With r2SCAN meta-GGA, we obtain for a neutral vacant Mn site in Ti$_{2}$Mn$_{3}$Si [P6$_{3}$/mmc, No. 194] (36-atom cell) a density of states within about 0.4 eV of the Fermi energy of 0.962 states/eV per atom.
Calculations on the (11$\bar{2}$0) surface of LaPbSbO$_{6}$ [P312, No. 149] (8.2 Å film) with HISS yield a computed band gap of 3.75 eV.